## AlGaSbAs (space group Cmmm)
GGA-PBEsol results
energy of formation: -0.15 eV/atom

## In4 Pd1 Y5 (110) surface (space group No. 123), thickness t = 7.4 Å
HISS results
density of states within about 0.2 eV of the Fermi level: 0.584 states/eV per atom

## Al3 Nb2 Pd1 (space group No. 194)
GGA-PBEsol results
elastic constant C33: 313.5 GPa
elastic constant C44: 100.5 GPa
Poisson's ratio (Hill average): 0.246
longitudinal speed of sound in a polycrystal: 6.752 km/s
transverse speed of sound in a polycrystal: 3.920 km/s
elastic Debye temperature: 520.5 K

## Co3 Rh1 Ru3 (11-20) surface (space group No. 160), thickness t = 6.5 Å
PET-OMat-S (machine-learned potential) results
surface energy: 2.47 J/m2

## Co1 Fe3 Ni1 Pt5 (space group No. 6)
BEEF-vdW results
energy of formation: -0.19 eV/atom

## Hg2ZnTe3 (space group I-4m2), Sb substituting for Te (next to 4 Hg), 1 in 15
N12 results
substitution energy: 1.07 eV

## Al1 Ga1 In1 P3 (space group No. 6), Pb atom occupying a Ga lattice site (Pb_Ga) (site 1 of 2), 1-in-4 replacement
HSE results
remark: doubtful
calculated widest gap near the Fermi level: 0.713 eV
net spin moment of the cell: 0.000 μB
largest spin moment on one atom: 0.000 μB

## barium iron tantalate (space group No. 225), Mn atom occupying a Fe lattice site (Mn_Fe), 1-in-4 replacement
r²SCAN+rVV10 results
remark: not the ground state; doubtful
calculated widest gap near the Fermi level: 0.458 eV

## Sc3Ni2Ga (space group P4/mmm), Cu substituting for Ni, 1 in 8
r²SCAN results
substitution energy: 0.33 eV

## Bi4 In5 Sn2 (space group No. 10)
HSE results
density of states within about 0.4 eV of the Fermi level: 0.448 states/eV per atom

## Al2 In6 O8 Pt1 (space group No. 225)
SevenNet-l3i5 (machine-learned potential) results
shear modulus (Hill average): 35.08 GPa
Young's modulus (Hill average): 96.37 GPa
elastic constant C11: 200.8 GPa
elastic constant C12: 90.00 GPa
elastic constant C44: 25.61 GPa
highest zone-centre vibration of the computed cell: 557.7 cm⁻¹

## As3 Pd2 Sr3 (space group No. 11), neutral Pd vacancy (V_Pd), 32-atom cell, chemical potentials of the pure elements
optB88-vdW results
remark: doubtful: it includes the strain energy of another functional's geometry
defect formation energy: 0.79 eV

## Mg1 Ni5 P2 (010) surface (space group No. 71), thickness t = 12.7 Å
GGA-PBEsol results
density of states within about 0.2 eV of the Fermi level: 0.625 states/eV per atom

## HfNi2Cu (space group I4/mmm), (100) surface, 5.6 Å film
r²SCAN results
surface energy: 2.32 J/m2

## Al1 Pd7 (space group No. 225)
GGA-PBEsol results
density of states within about 0.4 eV of the Fermi level: 1.140 states/eV per atom

## LiSr4Ta2NbO12 (space group I4/mmm)
mBEEF results
mean electron mass: 0.94 m_e

## ZrTi2AgN (space group P4/mmm), neutral Ti vacancy, 30-atom cell, from the pure elements
GGA-PBEsol results
defect formation energy: 2.43 eV

## Al8 Nb1 Ni1 Ta2 (space group No. 69)
r²SCAN results
energy of formation: -0.26 eV/atom

## I6 Lu1 Sb1 (space group No. 5), 2D form, thickness of 3 layers
HSE06+D3 results
calculated band gap: 3.27 eV

## Ag5InSn (space group C2/c), neutral In vacancy, 28-atom cell, from the pure elements
MACE-MPA-0 (machine-learned potential) results
defect formation energy: 0.85 eV

## Mo1 Se2 Te2 V1 (space group No. 6), 2D form, thickness of 2 layers
r²SCAN+rVV10 results
net moment: 0.14 μB/atom

## ordered MoS0.5Te1.5 (space group No. 31)
rev-vdW-DF2 results
calculated band gap: 0.59 eV

## Sb2 Te5 (space group No. 12), 2D form, 1 layer thick
rVV10 results
electron affinity: 4.42 eV

## sigma-nickel pyrophosphate, neutral O vacancy (V_O) (site 1 of 4), 44-atom supercell
r²SCAN+rVV10 results
remark: not the ground state
calculated widest gap near the Fermi level: 2.464 eV
calculated gap between filled and empty levels: 2.464 eV